DFT results

Crystal & Symmetry & Case & Method & Remark & Volume [Å³ per atom] \\
\hline
Li2H6PtO6 & P-3 & - & BEEF-vdW & - & 8 \\
CaMnRhP$_2$ & I$\bar{4}$m2, tetragonal & - & MACE-MPA-0 (machine-learned potential) & - & 16 \\
HfPt$_4$Se$_9$Te & P3m1, trigonal & under biaxial strain of +2.4% in the (0001) plane & GFN1-xTB (tight binding) & doubtful: it relaxed to a cell whose proportions differ from the given one's by over 8% & 20 \\
Hf2PdAg3 & P4mm & - & r²SCAN & - & 18 \\